orthorhombic HfW(100) slab (Cmmm, no. 65), 11.7 Å film | DFT (PBE) | average nearest-neighbor distance 2.779 Å | slab thickness d between the centres of the outermost atoms 9.984 Å | minimum distance between any two atoms 2.680 Å
monoclinic HfSn3S8 (Cm, no. 8), neutral Sn_i, 24-atom cell, from the pure elements | optB86b-vdW (remark: doubtful: it includes the strain energy of another functional's geometry) | defect formation enthalpy ΔH_f -0.13 eV